## tetragonal Fe5Si2B [I4/mcm]
r²SCAN, with independent particles results
film's extinction coefficient k at 248 nm: 1.83
film's refractive index n at 248 nm: 2.32

## MnFe2Sn3 [Cmmm]
r²SCAN, with independent particles results
film's extinction coefficient k at 248 nm: 2.42
film's refractive index n at 248 nm: 2.36

## orthorhombic SrCuO2
r²SCAN with the gap of HSE06, with independent particles results
film's extinction coefficient k at 248 nm: 0.81
film's refractive index n at 248 nm: 1.49

## tetragonal lithium borocarbide [I4/mcm]
r²SCAN with the gap of HSE06, with independent particles results
film's extinction coefficient k at 248 nm: 0.64
film's refractive index n at 248 nm: 1.36

## zircon-type gadolinium orthovanadate
r²SCAN+U with the gap of HSE06, with independent particles results
film's extinction coefficient k at 248 nm: 0.12
film's refractive index n at 248 nm: 2.75

## cubic Ni2GaO4 [Fd-3m]
r²SCAN, with independent particles results
film's extinction coefficient k at 248 nm: 0.70
film's refractive index n at 248 nm: 2.48

## Ba2LuO4 [I4/mmm]
r²SCAN, with independent particles results
film's extinction coefficient k at 248 nm: 0.05
film's refractive index n at 248 nm: 2.24

## hexagonal DyNiZn [P-62m]
r²SCAN, with independent particles results
film's extinction coefficient k at 248 nm: 2.05
film's refractive index n at 248 nm: 1.39

## monoclinic FeCo4Ga [C2/m]
r²SCAN, with independent particles results
film's extinction coefficient k at 248 nm: 1.93
film's refractive index n at 248 nm: 1.45

## Zr2ZnN [Cmcm]
r²SCAN, with independent particles results
film's extinction coefficient k at 248 nm: 1.72
film's refractive index n at 248 nm: 2.26

## rutile chromium(IV) oxide [P4_2/mnm]
r²SCAN+U, with independent particles results
film's extinction coefficient k at 248 nm: 1.55
film's refractive index n at 248 nm: 2.44

## hexagonal NaLi3Sr2Cd12 [P-6m2]
r²SCAN, with independent particles results
film's extinction coefficient k at 248 nm: 1.93
film's refractive index n at 248 nm: 0.64

## RbPb2Sn2 [I4/mmm]
r²SCAN+rVV10, with independent particles results
film's extinction coefficient k at 248 nm: 2.37
film's refractive index n at 248 nm: 1.00

## orthorhombic Ca3Au2Bi2 [Cmmm]
r²SCAN, with independent particles results
film's extinction coefficient k at 248 nm: 2.00
film's refractive index n at 248 nm: 1.46

## hexagonal Hf6RuSb2 [P-62m]
r²SCAN, with independent particles results
film's extinction coefficient k at 248 nm: 2.45
film's refractive index n at 248 nm: 2.28

## tetragonal Mn3FeCo4 [P4/mmm]
r²SCAN, with independent particles results
film's extinction coefficient k at 248 nm: 2.74
film's refractive index n at 248 nm: 1.19

## kesterite-type copper magnesium tin selenide
r²SCAN with the gap of HSE06, with independent particles results
film's extinction coefficient k at 248 nm: 1.35
film's refractive index n at 248 nm: 2.67

## rhombohedral MgOsF6 [R-3]
r²SCAN with the gap of HSE06, with independent particles results
film's extinction coefficient k at 248 nm: 0.01
film's refractive index n at 248 nm: 1.68

## monoclinic Sr8V6O19 [C2]
r²SCAN+U with the gap of HSE06, with independent particles results
film's extinction coefficient k at 248 nm: 0.67
film's refractive index n at 248 nm: 2.48

## orthorhombic strontium bismuth niobium oxide
r²SCAN with the gap of HSE06, with independent particles results
film's extinction coefficient k at 248 nm: 0.40
film's refractive index n at 248 nm: 3.21

## AlTa3N4 [Pm-3m]
r²SCAN, with independent particles results
film's extinction coefficient k at 248 nm: 0.88
film's refractive index n at 248 nm: 2.06

## A15 V3Sb [Pm-3n]
r²SCAN, with independent particles results
film's extinction coefficient k at 248 nm: 1.92
film's refractive index n at 248 nm: 1.84

## ScZr2N3 [Immm]
r²SCAN, with independent particles results
film's extinction coefficient k at 248 nm: 1.10
film's refractive index n at 248 nm: 2.69

## tetragonal RuSbO4 [I4_1md]
r²SCAN with the gap of HSE06, with independent particles results
film's extinction coefficient k at 248 nm: 0.66
film's refractive index n at 248 nm: 2.22